When HgZn2S3 (space group R3m) is calculated with GGA-PBEsol, the bulk modulus B is 70 GPa.
We ran GGA-PBEsol on Pd5Ge7 (space group I4mm) and found that its bulk modulus B is 126 GPa.
When PtPd2Al (space group I4/mcm) is calculated with MACE-MPA-0 (machine-learned potential), the bulk modulus B is 163 GPa.
When ordered In0.25Al0.75P0.5Sb0.5 (space group P3m1) is calculated with PET-OMat-S (machine-learned potential), the bulk modulus B is 56 GPa.
We ran MACE-MPA-0 (machine-learned potential) on CdZn2WAs4 (space group I-42m) and found that its bulk modulus B is 61 GPa.
We ran HSE on Sc4RuCo (space group I422) and found that its bulk modulus B is 97 GPa.
We ran PET-OMat-S (machine-learned potential) on SrNiCuSi (space group P6_3mc) and found that its bulk modulus B is 70 GPa.
When NiPtAl2 (space group Fm-3m) is calculated with HSE, the bulk modulus B is 187 GPa.